Task: estimate the r2SCAN result for an O atom (bonded to 1 In, 1 Ga and 2 Zn; 3.60 Å from the defect) at interstitial H (charge +1; as a hydroxyl; nearest metals In at 2.4 Å, Zn at 2.5 Å, Zn at 2.6 Å, In at 2.6 Å and Ga at 2.7 Å) in amorphous InGaZnO4 (remark: not checked against measurements; a learned potential made the glass; without the cell's charged background, about 0.2 eV higher per unit of positive charge; with the core hole its sign may differ).
Answer: initial-state O 1s binding-energy shift (relative to its element's mean in the defect-free film) 0.51 eV and initial-state O 1s binding-energy shift (relative to the same atom without the defect) 0.15 eV